Bi1 Zr3 (space group P6₃/mmc) by DFT (r2SCAN) → lattice constant a 6.347 Å, lattice constant c 5.271 Å, density 8.717 g/cm³, mean distance to the nearest neighbour 3.134 Å
cubic WO₃, -1.2% [111] uniaxial strain by DFT (PBEsol) → lowest optical phonon at the zone centre (negative if imaginary) -260.5 cm⁻¹
C1 Ge1 O4 (space group P2₁) by DFT (PBEsol) → density 4.019 g/cm³, mean distance to the nearest neighbour 1.513 Å, lattice constant a 4.626 Å, lattice constant b 4.049 Å, lattice constant c 6.558 Å, β of the conventional cell 90.09 °
Ag3 Co3 Fe2 (space group P4mm) by DFT (PBEsol) → volume 13.1 Å³/atom
Co3 Ge2 (space group P6̄m2) by DFT (r2SCAN) (remark: doubtful) → volume 12.8 Å³/atom
Cl1 Cs1 I2 Pb1 (space group Pmmm) by DFT (PBE) → volume 45.6 Å³/atom
Hf1 S1 Se1 (space group C2/m), +1.2% shear, axes [010] and [100] by PBE+D3(BJ) (remark: doubtful) → mean electron mass 0.42 m_e
B3 Ga1 N2 P2 (space group Amm2) by DFT (PBEsol) → volume 10.3 Å³/atom